DFT results

| compound | space group | case | functional | formation energy [eV per atom] |
|---|---|---|---|---|
| La2Cu0.75Pd0.25O4 | I4/mmm, No. 139 | random alloy | r²SCAN | -2.86 |
| orthorhombic TlOBr | Pmmn, No. 59 | - | r²SCAN+rVV10 | -0.73 |
| Pb0.489Sr0.511Se | Fm-3m, No. 225 | random alloy | r²SCAN+rVV10 | -1.54 |
| Hg0.257Zn0.743Te | F-43m, No. 216 | random alloy | r²SCAN+rVV10 | -0.43 |
| Pd(AsF6)2 | P-1 | - | r²SCAN+rVV10 | -2.14 |
| monoclinic TlReOCl4 | C2/m, No. 12 | - | r²SCAN+rVV10 | -1.22 |
| Bi2Cu5B4O14 | P-1 | - | r²SCAN | -1.60 |
| tetragonal Sr2MnO3Cl | P4/nmm, No. 129 | - | r²SCAN | -2.75 |